Simulation summary

When a neutral Si vacancy in GeSiN2O (space group Cm) (30-atom cell, from the pure elements) is calculated with SevenNet-l3i5+D3(BJ) (machine-learned potential), the formation energy is 12.7 eV.
We ran r2SCAN meta-GGA on a neutral interstitial Xe atom in silver orthoarsenate (Ag3AsO4) (space group P-43n) (32-atom cell, from the pure elements) and found that its formation energy is 4.1 eV.